First-principles data

NiSi [P6$_3$/mmc]
functional: DFT (PBEsol)
enthalpy of formation: -0.04 eV per atom
experimental value: NiSi (Pnma): formation enthalpy -89.6 kJ/mol (298 K)

LuAlO$_3$ [R$\bar{3}$c]
functional: DFT (PBEsol)
enthalpy of formation: -3.37 eV per atom